{"compound": "NaCa3PtO6 (sodium calcium platinum oxide)", "space_group": "R-3c, no. 167", "method": "HSE06", "sizes of the largest moments within atomic spheres (Pt) [μB]": 0.43, "sizes of the largest moments within atomic spheres (O) [μB]": 0.12}
{"compound": "amorphous Bi0.61Nb0.39O1.89", "method": "r2SCAN", "remark": "a learned potential made the glass", "static dielectric constant": 27.810}
{"compound": "intermetallic MnRhCuAu", "space_group": "I-4m2, no. 119", "method": "r²SCAN+SOC", "orbital moments (spins along c, Mn) [μB]": 0.015, "orbital moments (spins along c, Rh) [μB]": -0.021, "orbital moments (spins along a, Mn) [μB]": 0.011, "orbital moments (spins along a, Rh) [μB]": 0.005}
{"compound": "intermetallic Cr6GaAl", "space_group": "Pm-3, no. 200", "method": "r²SCAN+SOC", "magnetic anisotropy constant [MJ/m³]": 0.35, "magnetic anisotropy energy [meV per magnetic atom]": 0.042}
{"compound": "CsHg3F9 (cesium mercury fluoride)", "space_group": "P6/mmm, no. 191", "method": "r2SCAN", "energy above hull [meV/atom]": 37}
{"compound": "RbTi2Br9", "space_group": "P2/c", "system": "Nb on Ti's site", "method": "r²SCAN+rVV10 with HSE06 band edges", "transition level below conduction band (0/-1) [eV]": 0.33}
{"compound": "Sc4Ir2Al", "space_group": "R-3m", "method": "r2SCAN", "field gradient Vzz (Ir) [×10²¹ V/m²]": 6.25, "field gradient's asymmetry (Ir)": 0.00, "quadrupole coupling size (Ir) [MHz]": 123, "highest NQR line (Ir) [MHz]": 61.6}
{"compound": "intermetallic Pd3Au2Zn2", "space_group": "R-3m, no. 166", "system": "gold-197 Mössbauer spectra", "method": "r2SCAN", "quadrupole splitting (Au) [mm/s]": -0.82, "field gradient Vzz (Au) [×10²¹ V/m²]": -7.77, "field gradient's asymmetry (Au)": 0.01}